We ran r²SCAN ΔSCF on the metal atom (of those within 4 Å) whose 1s level changes most at an O vacancy (charge +2) in amorphous InGaZnO₄ quenched at 270 K/ps (remark: not checked against measurements; a learned potential made the glass; without the cell's charged background, about 0.2 eV higher per unit of positive charge; most sites include a lasting rearrangement of the glass) and found that its core-level Ga 2p binding-energy shift (relative to its element's mean in the defect-free film, mean over 8 sites where that is Ga) is 0.75 eV, its core-level Ga 2p binding-energy shift (relative to its element's mean in the defect-free film, lowest of 8 sites where that is Ga) is 0.33 eV, its core-level Ga 2p binding-energy shift (relative to its element's mean in the defect-free film, highest of 8 sites where that is Ga) is 1.38 eV, its core-level Zn 2p binding-energy shift (relative to its element's mean in the defect-free film, mean over 11 sites where that is Zn) is 0.48 eV, its core-level Zn 2p binding-energy shift (relative to its element's mean in the defect-free film, lowest of 11 sites where that is Zn) is -0.32 eV and its core-level Zn 2p binding-energy shift (relative to its element's mean in the defect-free film, highest of 11 sites where that is Zn) is 0.91 eV.